compound; space group; case; functional; remark; result
Mn4RhCo3; I4/mmm; neutral Co vacancy (site 1 of 2), 32-atom cell, from the pure elements; PBEsol; -; defect formation energy 2.07 eV
Co2HfSi2; I4/mmm; La substituting for Hf, 1 in 5; MS-B86bl; -; electronic density of states near the Fermi level (within about 0.4 eV) 0.491 states/eV per atom
(11-20)-oriented HgSbAs surface; #156; film 15.8 angstroms in thickness; r²SCAN; -; specific surface energy 0.20 J m-2
CuNb2; -; (001) surface slab, ca. 9 Å thick, outermost niobium exchanged for zirconium; LDA; -; E_vac − E_F 4.07 eV
GaV5Ge2; #15; -; rev-vdW-DF2; -; electronic density of states near the Fermi level (within about 0.4 eV) 0.845 states/eV per atom
Hf2S; P-3m1; -; TM; -; electronic density of states near the Fermi level (within about 0.4 eV) 0.306 states/eV per atom
AlZr3C2 MAX phase; -; Ga on the Al site, on 1 of 6 sublattice sites; N12; doubtful: it includes the strain energy of another functional's geometry; substitution energy E_sub -0.34 eV
magnesium aluminum oxide; #141; H on the O site, on 1 of 16 sublattice sites; r²SCAN; -; "net spin magnetic moment per cell 0.999 Bohr magnetons; largest single-site spin moment (m_max) 0.101 Bohr magnetons"
ordered NbSe0.25S2.75; #6; -; MVS; -; "power reflection coefficient at 589 nm 39.63 %; optical constant n at 589 nm 4.148; k at 589 nm 0.991; optical constant n at 193 nm 1.729; k at 193 nm 2.306"
HfCa6Se8; #225; -; PBEsol; -; atomic volume 26.4 Å^3/atom
Cu4Zn2SiGeS8; C2; -; HSE06; -; directional harmonic mean hole mass ⟨1/m_h*⟩⁻¹ 0.597 m₀
(100)-oriented RhIr3 surface; #139; film 7.6 angstroms in thickness; HISS; -; calculated E_gap 0.00 eV